Computed values

Ba2RuTlO6 (space group #225); optB88-vdW (remark: not the ground state); E_f -2.1 eV per atom
Co2FeAl (space group #225), -3.6% uniaxial strain along [001]; EAM (force field); lowest q = 0 optical phonon frequency ν_opt (minus sign if imaginary) 194.4 cm-1
MgRuAs (space group #189); MACE-MPA-0 (machine-learned potential) (remark: without LO-TO splitting); maximum zone-center phonon frequency (no LO-TO splitting) 259 cm-1
Al4N3P (space group P-43m), at 8 GPa; HSE06 hybrid DFT; calculated Eg (direct) 0.665 eV